surface reaction SiICH2CHCH2(a) → CH2CHCH2(a) + SiI(a) on NiSi(010) terminated by both Ni and Si atoms (cell with b < a < c)
functional: harmonic transition-state theory on RPBE//rev-vdW-DF2
remark: the saddle has no imaginary mode on a rigid slab; the barrier may be too low, as DFT didn't follow the whole path
log10 of the rate constant of the forward reaction in s⁻¹ at 200 °C: 4.4
log10 of the rate constant of the forward reaction in s⁻¹ at 300 °C: 5.9
log10 of the rate constant of the forward reaction in s⁻¹ at 400 °C: 7.0
log10 of the backward rate constant in site⁻¹ s⁻¹ at 300 °C and unit coverages: 4.1

a-InGaZnO (In:Ga:Zn = 2:3:1), O atom (bonded to 2 In, 1 Ga and 1 Zn; 2.69 Å from the defect) at an O vacancy holding one H (charge +1; as H on metal; the missing O was bonded to 3 In and 1 Ga; nearest metals In at 2.3 Å, In at 2.4 Å, Ga at 2.4 Å, In at 2.5 Å and Ga at 2.8 Å)
functional: r²SCAN
remark: such values missed their lab check; a learned potential made the glass
¹⁷O quadrupole coupling C_Q (eQV_zz/h): 3.55 MHz
quadrupole asymmetry parameter η: 0.72

intermediate in the aqueous oxidation of the Si-Ge bond of Si(OH)3-GeH3 (a cluster model of SiGe) by H2O2 with HF, 3 further explicit waters, etchant at 1 mol/L, its parts already together, multistep oxidation; at this point: adduct
functional: ωB97M-V/SMD//B3LYP-D4
Wiberg bond index of the Si–Ge bond to the leaving group: 0.82
IAO partial charge of the central Si: 1.55 e
intrinsic atomic orbital (IAO) charge of the departing germanium: 0.11 e

SiH3(NMe2) adsorbed on bare Si(111), with adatoms and rest atoms (2×2), coverage 0.65 per nm², reacted: split into SiH3 (on Si) and C2H6N (on Si), 1 Si-N bond opened
functional: HSE06-D3//r2SCAN+rVV10
remark: the same calculation in r2SCAN+rVV10 missed its lab check; other products may be lower
reactive adsorption energy E_ads vs. gas-phase adsorbate (more negative = stronger binding): -2.33 eV

third saddle point along the reaction path for Si–O bond rupture by H3PO4 in water-solvated Si(OSiH3)(OH)2-OSiH3 (cluster model for SiO2), 6 further explicit waters, etchant at 1 mol/L, associative path; at this point: Si-O breaks
functional: ωB97M-V/SMD//B3LYP-D4
Wiberg bond index of the Si–O bond to the leaving group: 0.18
IAO partial charge of the central Si: 1.90 e
intrinsic atomic orbital (IAO) charge of the departing oxygen: -0.87 e

O2 adsorbed on Ru(0001) precovered with 5.9 CH3 per nm², 1.02 nm² cell
functional: rev-vdW-DF2
remark: an adsorbed state may be short-lived
shortest interfacial O–Ru bond, adsorbate O to surface Ru: 1.97 angstrom
intramolecular O–O bond length of the adsorbed species: 1.44 angstrom

reactant complex of the gas-phase protolysis Sc(MeCp)3 + N2H4 → Sc(NH2NH)(MeCp)2 + MeCpH, singlet; MeCpH: 1-methylcyclopentadiene
functional: ωB97X-D3(BJ)
H–C separation for the bond created by the reaction: 2.28 angstrom
Mayer bond index of the H-C bond that the reaction creates: 0.06

zinc-blende ZnS, As interstitial (As_i), in the most stable geometry along its diffusion pathway
functional: GGA-PBEsol
remark: a rival form or path lies close; not checked against measurements
ΔV_rel (q = -1, E_F = E_V): 28.3 Å³
V_rel (q = -1, E_F = CBM): 19.6 Å³

AlN with dual cation substitution by Li (4.17%) and Hf (8.33%) in the layered-hexagonal (h-BN-type) phase, layers held planar, zero stress, one Al42Hf4Li2N48 special quasirandom structure (SQS)
functional: r2SCAN+rVV10
mean Bader charge on Al atoms: 2.52 e
mean Bader charge on Hf atoms: 2.34 e
mean Bader charge on Li atoms: 0.88 e
mean Bader charge on N atoms: -2.44 e

amorphous In-Ga oxide (In:Ga = 1:5), In atom (bonded to 6 O; 2.43 Å from the defect) at an O vacancy holding two H (charge +2; as one H on metal and a hydroxyl; the missing O was bonded to 3 Ga; nearest metals Ga at 1.9 Å, Ga at 2.2 Å, Ga at 2.3 Å, In at 3.5 Å and Ga at 3.7 Å)
functional: LAK on r2SCAN geometries
remark: such values missed their lab check, which had only other elements; a learned potential made the glass
¹¹⁵In quadrupolar coupling constant C_Q: 206 MHz

MgAl2O4 spinel in Fd-3m, Sn on Mg's site
functional: HSE06
remark: a further charge may be stable
highest thermodynamically stable charge state: 2 e
lowest thermodynamically stable charge state: 0.00 e

P atom inserted into amorphous Cu50Zr50, starting positions at the largest voids, after relaxation, mean over sites
functional: r²SCAN
remark: not checked against measurements; a learned potential made the glass; some hops end in hardly any well
E_sol(TS) of the lowest-barrier hop, ref. bulk P: -1.44 eV